## InN (indium(III) nitride), under an applied pressure of 1.5 GPa
PBE+D3(BJ) results
wavenumber of the lowest-lying optical phonon at the Brillouin zone centre (negative if imaginary): 81.36 cm-1